Calculated properties

r2SCAN+rVV10 gives ZrO2 with the monoclinic P21/c structure, Sr acceptors on 3.12% of the cation sublattice, O-site vacancies (1.56%) providing charge compensation (in-plane lattice fixed to the polar phase's (001) plane at +2% biaxial strain, most stable orientation of this phase, one Zr31SrO63 special quasirandom structure) a volume per cation of 35.48 Å3 and a mean of the two in-plane normal stresses (positive in tension) of -0.3 GPa.
transition-state theory on optB88-vdW//r2SCAN+rVV10 gives trihydrido(trimethylamine)aluminium adsorbed on bare (111) face of copper (0.88 nm² slab cell, gas phase at 10 Pa) (remark: not checked against measurements) a lg θeq for molecular adsorption at 250 °C, with no reactions considered of -0.2.
HSE06 on r2SCAN+rVV10 geometries gives Y-substituted wurtzite Al0.75Sc0.25N (2.08% cation-site substitution) (fully relaxed, one Al35Sc12YN48 SQS, lowest unconstrained polarization switching pathway found for 48 f.u.) (remark: not checked against measurements) an energy barrier to polarisation reversal, ΔEb of 70.4 meV per formula unit.
PBEsol + Boltzmann transport with a constant mean free path predicts that hexagonal tungsten monocarbide in P-6m2, no. 187 (r2SCAN-relaxed structure) (remark: not checked against measurements) has a Δρ⊥/ρ0 (orbital, averaged over three axes, Bλ = 100 T·nm) of 0.51 %, a Δρ⊥/ρ0 (orbital, averaged over three axes, Bλ = 1000 T·nm) of 36 %, an orbital magnetoresistance with field parallel to current (average of three axes, B times mean free path = 100 T nm) of 0.026 % and an orbital magnetoresistance with field parallel to current (average of three axes, B times mean free path = 1000 T nm) of 0.88 %.
r2SCAN on r2SCAN+rVV10 geometries gives a surface O atom (bonded to 2 Al, and to Hf of the adsorbate; accepting an H bond from O; level with the adsorbate-free surface's top heavy atom) beside the adsorbed product of the step O-H* + HfCl4 → O-HfCl3* + HCl on hydroxylated α-Al2O3(0001) termination with 15.3 μ-OH/nm² (adsorbed at an areal density of 0.73/nm²) (remark: the product may have lower forms) a Bader charge on O in the ground state of -1.46 e and an O Bader charge (core-hole state, incl. hole charge) of -0.86 e.
rev-vdW-DF2 predicts that interstitial N inside the layer in free-standing monolayer ZrNCl (β) (remark: one charge is never the lowest in HSE06 (negative U); such values missed their lab check) has a (+1/0) donor level above the valence band of 0.72 eV, a (+1/0) donor level below the conduction band of 1.19 eV, a vacuum-referenced (+1/0) charge transition level of -6.16 eV, a (0/-1) acceptor level above the valence band of 0.90 eV, a (0/-1) acceptor level below the conduction band of 1.01 eV and a vacuum-referenced (0/-1) charge transition level of -5.98 eV.
DFT-HSE06 predicts that N_O in the W(110)/a-HfO2/W(110) stack with 6.2 excess O per nm² (1.3 Å from the outermost atomic plane of the electrode at interface 1, coordinated by 1 Hf and 2 W, 8.8×10¹³ cm⁻²) (remark: one site in one model) has a number of electrons transferred from the defect to the electrode (Bader) of -0.35 and a Bader partial charge of N of -1.57 e.
HISS predicts that oxygen-vacancy–hydrogen complex near the interface of an amorphous HfO2 film on amorphous InGa3Zn2O8 (2.0 Å deep in a-HfO2, measured from interface 1) (remark: one site in one model; includes a wider rearrangement of the stack; a lower structure may be missing; the passivant doesn't stay bonded at the defect; not checked against measurements) has an Eb(H) at EF = EV of a-InGa3Zn2O8 (vs. free H atom, Eb > 0 means bound) of 6.93 eV, a H binding energy with EF at midgap of a-InGa3Zn2O8 (free-atom reference, positive = bound) of 5.03 eV and a detachment energy of hydrogen as a free atom when the Fermi level lies at the conduction band edge of amorphous InGa3Zn2O8 of 3.12 eV.
optB88-vdW//rev-vdW-DF2 gives CH3N(ads) → CH3(ads) + N(ads) on the Ru(10-15) surface (remark: not checked against measurements) an energy of reaction with all species adsorbed separately of -0.45 eV.
PBE0-D3(BJ)//ωB97X-D3(BJ) gives the gas-phase dissociative electron attachment e⁻ + [Al(NMe2)3]2 → Al(NMe2)3⁻ + Al(NMe2)3 (remark: not checked against measurements) a thermodynamic threshold (T = 0 K) of 2.15 eV.
DFT-PBEsol gives Lu-substituted wurtzite Ga0.75Sc0.25N (12.5% cation-site substitution) (zero external stress, random alloy modelled by one Ga30Sc12Lu6N48 SQS) (remark: not checked against measurements) a c-axis longitudinal acoustic velocity with piezoelectric stiffening of 6.10 km s⁻¹.
r2SCAN+rVV10 gives single Nb atom on freestanding 1T-PtS2 monolayer with one S vacancy in the top S layer (at the energy maximum along the penetration reaction coordinate) an out-of-plane position relative to the sheet center plane of -2.31 Å, a net Bader charge of Nb of 1.42 e, a μ_Nb (Hirshfeld) of 1.69 μB, a total spin moment M_tot of 3 μB, a nearest-neighbor Nb–S distance of 2.35 Å and a nearest-neighbor Nb–Pt distance of 2.69 Å.
rev-vdW-DF2 on r2SCAN+rVV10 geometries predicts that lone Hf atom on a substrate-free pristine 1H-MoSe2 single layer (remark: the same calculation in r2SCAN+rVV10 missed its lab check; a lower state that displaces an atom of the sheet isn't counted) has a binding energy at the most stable site, relative to the free atom (positive = bound) of 3.31 eV.
rev-vdW-DF2 gives TiF4 adsorbed on Ti5Si3(0001) exposing both Si and Ti atoms (remark: the program warned about an electronic state) a shortest Ti–Si bond length between adsorbate and surface of 2.46 Å, a shortest Ti(adsorbate)–Ti(surface) bond length of 2.88 Å, a shortest F–Ti bond length between adsorbate and surface of 2.07 Å and a length of the longest Ti-F bond within the adsorbed species of 2.28 Å.
r2SCAN+rVV10 gives the ligand transfer F* + Hhfac → hfac* + HF, which hands hfac to a top In atom (originally bonded to 6 F) on InF3(01-12) (1.17 nm² cell) (remark: this method missed its lab check on barriers; the product has a lower form) an overall activation energy with desorption included, taken as the largest climb from any state to a later one of 1.39 eV.
TASK predicts that interstitial O near the a-HfO2/a-In3GaZn2O8 interface (0.9 Å into the amorphous HfO2 from interface 1, bonded to 2 Hf + 1 O at charge +1, bonded to 1 Hf + 1 In + 1 Zn at charge -2) (remark: one site in one model; a metastable level in HSE06; the same calculation in HSE06 missed its lab check) has a trap energy ET − EV for the 0/-1 transition, with respect to the a-In3GaZn2O8 valence band of 0.66 eV and a trap energy ET − EV for the -1/-2 transition, with respect to the a-In3GaZn2O8 valence band of 0.32 eV.
TASK on r2SCAN+rVV10 geometries gives a short-circuited SrNbO3/PbZr0.5Ti0.5O3/SrNbO3 (001) capacitor with a tetragonal P4mm film and SrO-terminated electrodes (17 cation planes thick, ending in (Zr,Ti)O2, ordered alloy, cubic perovskite SrNbO3 strained to fit the film, abrupt single-domain model) (remark: the same calculation in r2SCAN+rVV10 missed its lab check; sensitive to the k-mesh; carriers spilled into the film in r2SCAN+rVV10, so barriers and fields reflect a pinned band edge, not the interface; includes any change in the interface's bonding) a change in electron Schottky barrier height on polarization reversal (P away from minus toward the electrode) of 1.00 eV.
rev-vdW-DF2 predicts that adsorbed ZnO on Mo(110) (remark: some starts fell apart, so it may be short-lived) has a shortest Zn–Mo bond length between adsorbate and surface of 2.54 Å, a shortest O–Mo bond length between adsorbate and surface of 1.80 Å and a Zn–O bond distance in the adsorbate of 2.04 Å.
LC-ωPBE-D3(BJ)/SMD//B3LYP-D4 with no outer waters gives the aqueous conversion of [Zn(C2O4)(H2O)4] (octahedral, singlet, ligand bound by 2 carboxyl O) to [Zn(C2O4)(H2O)2] (tetrahedral, singlet, ligand bound by 2 carboxyl O) (balanced by liquid water; ligand, in any protonation state: oxalate) (remark: not checked against measurements) a ΔG°(25 °C) of 10.9 kJ/mol.
DFT-r2SCAN predicts that an O atom (bonded to 2 Ga; to 1 In and 2 Ga without the defect; 3.16 Å from the defect) at an O vacancy holding two H (charge 0; as two H on metals; the missing O was bonded to 1 In and 2 Ga; nearest metals Ga at 1.9 Å, In at 2.4 Å, In at 3.1 Å, Ga at 3.3 Å and Ga at 3.4 Å) in amorphous In-Ga oxide (In:Ga = 1:2) (remark: not checked against measurements; a learned potential made the glass; includes a lasting rearrangement of the glass; with the core hole its sign may differ) has an O 1s binding energy shift without final-state effects, relative to the O average in the defect-free film of -0.52 eV and an O 1s binding energy shift in the initial-state approximation, relative to the same atom without the defect of -0.33 eV.
DFT-r2SCAN predicts that interstitial O2 in amorphous In-Zn-O (In:Zn = 5:1) (at a site beside a void where it rests at charge 0 as a triplet O2 molecule, with O bonded to In at 2.37 Å, In at 2.44 Å, and O bonded to no metal) (remark: a learned potential made the glass; not checked against measurements, and a related check on crystals missed; one site in one model; in a larger cell the conduction band may take its electrons; includes a lasting rearrangement of the glass) has a (0/-1) acceptor level below the conduction band of 0.05 eV and a (-1/-2) double acceptor level below the conduction band of -0.21 eV.
ωB97X-D3(BJ) gives gaseous Ru(EtCp)(CO)2⁻ (singlet, anion of: dicarbonyl(ethylcyclopentadienyl)ruthenium) a shortest distance from the central ruthenium atom to a ligand carbon atom of 1.833 Å, a longest center-to-ligand Ru–C distance of 2.300 Å, an angle C-Ru-C of 88 deg, a smallest C-Ru-EtCp angle of 135 degrees and a largest C-Ru-EtCp angle of 137 degrees.
rev-vdW-DF2 gives the reaction Rh(acac)* + H* → Rh* + Hacac* on Al/Rh-terminated RhAl(110) (Hacac: acetylacetone (enol), acac: acetylacetonate) (remark: this method puts whole depositions too far uphill) an energy of reaction with all species adsorbed separately of 0.86 eV.
r2SCAN+rVV10 gives methylsilane adsorbed on Si(100)-(2×1), with one Cl on each dimer atom (1.18 nm² cell) a d(Si_ads–Cl_surf), shortest of 3.71 Å.
DFT-HSE06 gives an As dangling bond (backed by one As, one Ga and one In) with added OH near the interface of Al2O3 on As-terminated In0.5Ga0.5As(001) (distance from interface 1 0.9 Å, within In0.5Ga0.5As, upper (001) face ending in As and adjoining Al2O3) (remark: one site in one model; the site was built around H, so may be tight; a lower structure may be missing; the passivant doesn't stay bonded at the defect; the defect moves or rebonds away from this site; not checked against measurements) a passivation reaction energy (negative if exothermic) exchanging atoms with O2 molecules and H2 molecules (Fermi level at mid-gap of In0.5Ga0.5As) of -3.34 eV and a passivation reaction energy (negative if exothermic) from H2O, releasing 1/2 H2 (Fermi level at mid-gap of In0.5Ga0.5As) of -0.72 eV.
DFT (LDA) gives P42/nmc tetragonal ZrO2 containing 3.12% gadolinium and 3.12% niobium on the metal sites (zero external stress, random alloy modelled by one Zr30GdNbO64 SQS) (remark: the same calculation in r2SCAN+rVV10 missed its lab check) an energy referenced to the polar Pca21 structure of 4.8 meV per formula unit.
r2SCAN-D4//ωB97X-D3(BJ) gives the gas-phase dissociative ionization e⁻ + 1-C6H12 → CH2CHCH2CH2CH2⁺ (rearranged) + CH3 + 2 e⁻ (parent molecule: 1-hexene) a thermodynamic threshold (T = 0 K) of 10.20 eV.
ωB97M-V//ωB97X-D3(BJ) gives the gas-phase ion-pair formation e⁻ + ZrCl4(SMe2) → ZrCl3(SMe2)⁺ + Cl⁻ + e⁻ (remark: not checked against measurements) a thermodynamic threshold (T = 0 K) of 7.29 eV.
r2SCAN with semicore states predicts that an In atom (bonded to 6 O at 2.08 to 2.56 Å) in amorphous phase of In-Ga-Zn-O with 3:1:2 cation stoichiometry (defect-free quenched configuration #4) (remark: such values missed their lab check, which had only other elements; a learned potential made the glass) has a ¹¹⁵In quadrupolar coupling constant C_Q of -208 MHz.
r2SCAN+rVV10 gives a Pbcn HfO2 (010) slab in vacuum (8 cation layers) (clean slab, indexed to a 4.9 × 5.7 × 5.2 Å bulk cell) (remark: not checked against measurements) a cation-plane spacing d(1–2), numbered from the outermost plane, mean of top and bottom of 2.796 Å, a cation-plane spacing d(2–3), numbered from the outermost plane, mean of top and bottom of 2.843 Å, a cation-plane spacing d(3–4), numbered from the outermost plane, mean of top and bottom of 2.850 Å and a cation-plane spacing d(4–5), numbered from the outermost plane, mean of top and bottom of 2.852 Å.
TASK on r2SCAN+rVV10 geometries gives the short-circuited W(110)/Pca2_1-Hf0.5Zr0.5O2(001)/W(110) heterostructure (8 cation planes thick, ordered alloy, bcc W strained to fit the film, abrupt single-domain model, polarization counted from cubic fluorite, with 1/2 O removed and 1/2 N added for each outermost cation at its top interface, polarized away from the top interface) (remark: the same calculation in HSE06 missed its lab check) an electron injection barrier at the electrode from which the polarization points away of 2.00 eV, an n-type Schottky barrier with polarisation pointing towards the interface of 2.27 eV, a hole Schottky barrier height with polarization pointing away from the interface of 3.36 eV and a depth of the valence-band maximum below the electrode Fermi level (P toward the interface) of 3.08 eV.
PBEsol on r2SCAN geometries predicts that zinc replacing boron at the intrinsic stacking fault on the (111) plane in cubic BN in F-43m (charge -1) (remark: not checked against measurements) has a dopant segregation energy at the site closest to the fault plane, taken from the side of the polar fault with the lower dopant energy, negative values meaning segregation is favored of -0.247 eV.